First-principles data

Crystal; System; Functional; Remark; ⁵¹V quadrupolar coupling constant [MHz]
4H-SiC; complex formed by a vacant C site and vanadium at the Si position, 4H polytype, charge +1, spin 1, on the hexagonal site of C and the hexagonal site of Si, about C3v symmetry, nucleus: V with 3 C at 2.01 to 2.02 Å, part of the defect and with the most spin; r²SCAN on HSE06 geometries; not checked against measurements; -2.41